Computed values

We ran transition-state theory on optB88-vdW//r2SCAN+rVV10 on the reaction Ru(tmm)(CO)3 → Ru(CO)3* + tmm* (Ru(tmm)(CO)3 = tricarbonyl(trimethylenemethane)ruthenium) at a full inhibitor layer of butylamine (bound by BuNH2 → C4H10N* + ½ H2; 6.1 per nm²) on bare copper(111) (1.48 nm² supercell, gas pressure 10 Pa) (remark: not checked against measurements; a surface atom is drawn up, over an unknown barrier; from a constrained structure, not a true saddle; its electronic state is in doubt; the final products' energy is unknown; with estimated vibrations) and found that its log10 of the net rate per site in s⁻¹, ignoring competing reactions (150 °C) is -31.9, its log10 of the net rate per site in s⁻¹, ignoring competing reactions (250 °C) is -25.9 and its log10 of the net rate per site in s⁻¹, ignoring competing reactions (350 °C) is -21.8.
We ran transition-state theory on optB88-vdW//r2SCAN+rVV10 on the reaction O-H* + RuO4 → O-RuO3(OH)* on amorphous Al2O3 with 7.2 OH/nm² (1.11 nm² supercell, gas pressure 10 Pa) (remark: r2SCAN+rVV10 missed its lab check on sticking probabilities; includes a surface proton's move; one patch of a glass that a learned potential made; other bonds change too; the product can fall back, so it assumes a further step that takes 1 s; the slab has a lower form; with estimated vibrations) and found that its log10 of the net rate per site in s⁻¹, ignoring competing reactions (150 °C) is -14.2, its log10 of the net rate per site in s⁻¹, ignoring competing reactions (250 °C) is -14.1, its log10 of the net rate per site in s⁻¹, ignoring competing reactions (350 °C) is -14.1 and its log10 of the net rate per site in s⁻¹, ignoring competing reactions (450 °C) is -14.0.
When the reaction RuO4 → RuO3* + O* at a full inhibitor layer of ethanol (bound by EtOH → C2H5O* + ½ H2; 5.7 per nm²), less one molecule per cell, on bare ruthenium(0001) (1.57 nm² supercell, gas pressure 10 Pa) is calculated with transition-state theory on rev-vdW-DF2//r2SCAN+rVV10 (remark: not checked against measurements; an unconfirmed saddle; other bonds change too; the adsorbed precursor is ionized, so this holds only at about one per cell; the inhibitors move aside, over an unknown barrier; with estimated vibrations), the log10 of the net rate per site in s⁻¹, ignoring competing reactions (150 °C) is 4.3, the log10 of the net rate per site in s⁻¹, ignoring competing reactions (250 °C) is 4.3 and the log10 of the net rate per site in s⁻¹, ignoring competing reactions (350 °C) is 4.2.
We ran transition-state theory on rev-vdW-DF2//r2SCAN+rVV10 on the reaction butanal → butanal* (bound by its C and its O) on hydroxylated monoclinic ZrO2(-111), with 4.5 bridging OH per nm² (1.33 nm² cell, gas at 10 Pa) (remark: this method missed its lab check on sticking probabilities; includes a rearrangement of the surface; the product can fall back, so it assumes a further step that takes 1 s; with estimated vibrations) and found that its log10 of the net rate per site in s⁻¹, ignoring competing reactions (150 °C) is -4.2, its log10 of the net rate per site in s⁻¹, ignoring competing reactions (250 °C) is -6.2, its log10 of the net rate per site in s⁻¹, ignoring competing reactions (350 °C) is -7.6 and its log10 of the net rate per site in s⁻¹, ignoring competing reactions (450 °C) is -8.5.
When the reaction Mo(NtBu)2(NMe2)2 → Mo(NtBu)(NMe2)2* + NtBu* (Mo(NtBu)2(NMe2)2 = bis(tert-butylimido)bis(dimethylamido)molybdenum) on bare W(110) (1.48 nm² cell, gas at 10 Pa) is calculated with transition-state theory on r2SCAN+rVV10 (remark: this method missed its lab check on sticking probabilities; other bonds change too; the saddle covers only part of the step; with estimated vibrations), the log10 of the net rate per site in s⁻¹, ignoring competing reactions (150 °C) is 4.2, the log10 of the net rate per site in s⁻¹, ignoring competing reactions (250 °C) is 4.1, the log10 of the net rate per site in s⁻¹, ignoring competing reactions (350 °C) is 4.1 and the log10 of the net rate per site in s⁻¹, ignoring competing reactions (450 °C) is 4.0.
When the reaction C5H13O3Si* + H* → C5H14O3Si at a full inhibitor layer of trimethoxy(propyl)silane (bound by Si(nPr)(OMe)3 + H* → SiC5H13O2* + CH4O; 1.6 per nm²) on amorphous Ta2O5 with 4.7 OH/nm² (slab cell with a surface area of 1.27 nm²) is calculated with transition-state theory on HSE06-D3(BJ)//r2SCAN+rVV10 (remark: r2SCAN+rVV10 missed its lab check on layers' densities and losses; a higher saddle may lie on the way; one patch of a glass that a learned potential made; other bonds change too; the loss may only thin the layer; the slab has a lower form), the log10 of the net rate per site in s⁻¹, ignoring competing reactions (150 °C) is -8.2, the log10 of the net rate per site in s⁻¹, ignoring competing reactions (250 °C) is -2.8, the log10 of the net rate per site in s⁻¹, ignoring competing reactions (350 °C) is -0.2 and the log10 of the net rate per site in s⁻¹, ignoring competing reactions (450 °C) is 1.5.
We ran transition-state theory on optB88-vdW//r2SCAN+rVV10 on the reaction O-[C3H9Si]* + MoO2Br2 → O-MoOBr2(O[C3H9Si])* at a full inhibitor layer of (dimethylamino)trimethylsilane (bound by SiMe3(NMe2) + H* → SiC3H9* + C2H7N; 2.8 per nm²) on amorphous SiO2 with 4.1 OH/nm² (1.45 nm² supercell, gas pressure 10 Pa) (remark: not checked against measurements; one patch of a glass that a learned potential made; the product can fall back, so it assumes a further step that takes 1 s; the slab has a lower form; with estimated vibrations) and found that its log10 of the net rate per site in s⁻¹, ignoring competing reactions (250 °C) is -12.1, its log10 of the net rate per site in s⁻¹, ignoring competing reactions (400 °C) is -12.0 and its log10 of the net rate per site in s⁻¹, ignoring competing reactions (550 °C) is -12.5.
When the reaction BuPO3H2 → O2P(OH)Bu* + H* (by O-H scission; BuPO3H2 = butylphosphonic acid) on amorphous MoO3 with 4.1 OH per nm² (a model of molybdenum's native oxide) (1.46 nm² cell, gas at 10 Pa) is calculated with transition-state theory on ωB97M-V//r2SCAN+rVV10 (remark: r2SCAN+rVV10 missed its lab check on sticking probabilities; a higher saddle may lie on the way; no saddle was found; one patch of a glass that a learned potential made; the path is probably at a poor site; the product can fall back, so it assumes a further step that takes 1 s), the log10 of the net rate per site in s⁻¹, ignoring competing reactions (150 °C) is -3.4, the log10 of the net rate per site in s⁻¹, ignoring competing reactions (250 °C) is -3.8, the log10 of the net rate per site in s⁻¹, ignoring competing reactions (350 °C) is -5.9 and the log10 of the net rate per site in s⁻¹, ignoring competing reactions (450 °C) is -7.4.
We ran transition-state theory on optB88-vdW//r2SCAN+rVV10 on the reaction [CHO2]* + MoCl5 → Cl* + [CHO2]MoCl4 at a full inhibitor layer of HCOOH (bound by HCOOH + NH2* → CHO2* + NH3; 4.3 per nm²), less one molecule per cell, on amorphous Si3N4 with 4.3 NH2 and 4.3 NH per nm² (1.16 nm² cell, gas at 10 Pa) (remark: not checked against measurements; an unconfirmed saddle; its edge-sharing tetrahedra may be unusually reactive; one patch of a glass that a learned potential made; the separated products may be too high; the slab has a lower form; with estimated vibrations) and found that its log10 of the net rate per site in s⁻¹, ignoring competing reactions (250 °C) is -4.1, its log10 of the net rate per site in s⁻¹, ignoring competing reactions (400 °C) is -3.3 and its log10 of the net rate per site in s⁻¹, ignoring competing reactions (550 °C) is -2.8.
When the reaction Ru(tmm)(CO)3 → Ru(tmm)(CO)2* + CO* (Ru(tmm)(CO)3 = tricarbonyl(trimethylenemethane)ruthenium) at a full inhibitor layer of benzotriazole (bound by benzotriazole → C6H4N3* + ½ H2; 5.0 per nm²), less one molecule per cell, on clean TiN(100) (1.78 nm² supercell, gas pressure 10 Pa) is calculated with transition-state theory on rev-vdW-DF2//r2SCAN+rVV10 (remark: not checked against measurements; a higher saddle may lie on the way; from a constrained structure, not a true saddle; the product can fall back, so it assumes a further step that takes 1 s; with estimated vibrations), the log10 of the net rate per site in s⁻¹, ignoring competing reactions (150 °C) is -38.4, the log10 of the net rate per site in s⁻¹, ignoring competing reactions (250 °C) is -31.8 and the log10 of the net rate per site in s⁻¹, ignoring competing reactions (350 °C) is -28.6.
When the reaction Mo(NMe2)4 → Mo(NMe2)3* + NMe2* (Mo(NMe2)4 = tetrakis(dimethylamido)molybdenum) at a full inhibitor layer of butanethiol (bound by BuSH → C4H9S* + ½ H2; 5.9 per nm²) on bare Mo(110) (1.54 nm² cell, gas at 10 Pa) is calculated with transition-state theory on r2SCAN+rVV10 (remark: not checked against measurements; a surface atom is drawn up, over an unknown barrier; from a constrained structure, not a true saddle; the final products' energy is unknown; with estimated vibrations), the log10 of the net rate per site in s⁻¹, ignoring competing reactions (150 °C) is -88.7, the log10 of the net rate per site in s⁻¹, ignoring competing reactions (250 °C) is -72.8 and the log10 of the net rate per site in s⁻¹, ignoring competing reactions (350 °C) is -62.0.
We ran transition-state theory on rev-vdW-DF2//r2SCAN+rVV10 on the reaction O-[C5H13O2Si]* + Hf(MeCp)2Me(OMe) → O-Hf(MeCp)2(OMe)* + [C5H13O2Si]Me* (Hf(MeCp)2Me(OMe) = methoxo(methyl)bis(methylcyclopentadienyl)hafnium) at a full inhibitor layer of trimethoxy(propyl)silane (bound by Si(nPr)(OMe)3 + H* → SiC5H13O2* + CH4O; 2.5 per nm²), less one molecule per cell, on amorphous HfO2 with 6.7 OH/nm² (1.19 nm² supercell, gas pressure 10 Pa) (remark: not checked against measurements; a spectator ligand has slipped on or left its metal; an unconfirmed saddle; one patch of a glass that a learned potential made; the product can fall back, so it assumes a further step that takes 1 s; with estimated vibrations) and found that its log10 of the net rate per site in s⁻¹, ignoring competing reactions (150 °C) is -21.1, its log10 of the net rate per site in s⁻¹, ignoring competing reactions (250 °C) is -20.3 and its log10 of the net rate per site in s⁻¹, ignoring competing reactions (350 °C) is -19.8.